## rutile TiO2 with 2 Ti replaced by W, plus 1 Ti vacancy, per 16 formula units, lowest arrangement found, stress-free, space group Fmmm, the ideal rutile cell's axes a ≤ b
PBEsol on r2SCAN+rVV10 geometries results
remark: not checked against measurements
site-averaged aa component of the O Born effective charge tensor: -3.03 e
mean Born charge of oxygen in the b direction: -3.03 e
avg. O Born effective charge (BEC, cc component): -3.41 e

## rutile-type TiO2 with 1 V on the Ti sublattice and 1 N on the O sublattice per 16-formula-unit cell, lowest arrangement found, stress-free, space group Cm, the ideal rutile cell's axes a ≤ b
PBEsol on r2SCAN+rVV10 geometries results
remark: not checked against measurements
site-averaged aa component of the O Born effective charge tensor: -3.12 e
mean Born charge of oxygen in the b direction: -3.12 e
avg. O Born effective charge (BEC, cc component): -3.74 e
site-averaged aa component of the N Born effective charge tensor: -2.40 e
mean Born charge of nitrogen in the b direction: -2.40 e
avg. N Born effective charge (BEC, cc component): -3.22 e